crystal, system, theory, remark, quadrupole coupling C_Q of ¹⁷O [MHz]
InGaZnO4 (amorphous), "O atom (bonded to 3 In and 2 Ga at 1.92 to 2.54 Å), defect-free, quenched sample 2", HSE06 on r2SCAN geometries, "such values missed their lab check; a learned potential made the glass; the sign means little, as η is near 1", 2.48